First-principles data

Task: estimate the optB88-vdW//r²SCAN+rVV10 result for the reaction O-H* + ZrCl4 → O-ZrCl3* + HCl at a full inhibitor layer of (dimethylamino)trimethylsilane (bound by SiMe3(NMe2) + H* → SiC3H9* + C2H7N; 2.8 per nm²) on a-SiO₂ (4.1 OH/nm²) (1.45 nm² cell) (remark: not checked against measurements; one patch of a glass that a learned potential made; the slab has a lower form).
Answer: ETS − E(separated reactants) 0.57 eV, activation energy from the adsorbed state 1.27 eV, shift of the transition-state energy by the inhibitor, inhibited less uninhibited surface, each at its best site 1.25 eV, reaction energy with the products still adsorbed, referenced to the separated reactants 0.37 eV and ΔE_rxn (separated reactants → separated products) 0.16 eV

Task: estimate the transition-state theory on HSE06-D3(BJ)//r²SCAN+rVV10 result for tetrakis(dimethylamido)hafnium adsorbed on a full inhibitor layer of (dimethylamino)trimethylsilane (bound by SiMe3(NMe2) + H* → SiC3H9* + C2H7N; 3.4 per nm²) on a-InGaZnO₄ (6.9 OH/nm²) (1.16 nm² cell) (remark: not checked against measurements; one patch of a glass that a learned potential made; the slab has a lower form; with estimated vibrations).
Answer: decadic logarithm of the molecular desorption rate constant in s⁻¹ at 150 °C 12.3

Task: estimate the PBEsol ΔSCF on r²SCAN+rVV10 geometries result for a surface Ru atom (bonded to 2 H and 9 Ru, and to O of the adsorbate; level with the adsorbate-free surface's top heavy atom; one of 3 alike) beside reacted atomic O (turned into OH (with H from the slab, on Ru)) on H/Ru(0001) (1 ML, fcc hollow) (coverage 0.99 per nm²) (remark: other products may be lower).
Answer: Ru 3d5/2 core-level binding energy relative to EF (calibrated against one experimental peak) 279.97 eV and Ru 3d5/2 core-level shift with respect to the substrate line -0.02 eV